| Compound | Space group | Case | Functional | Result |
|---|---|---|---|---|
| VMnGa | No. 107 | - | WC | DOS near E<sub>F</sub> (about ±0.2 eV) 1.035 states/eV per atom; average electron speed at the Fermi level 2.124 10⁵ m/s |
| Ti<sub>2</sub>NbVSi<sub>4</sub> | No. 47 | ε<sub>biax</sub> = -4.5% in the (010) plane, all other strains zero | r²SCAN | DOS near E<sub>F</sub> (about ±0.2 eV) 0.422 states/eV per atom; strain energy 92.76 meV per atom; mean in-plane stress (negative in compression) -25.61 GPa |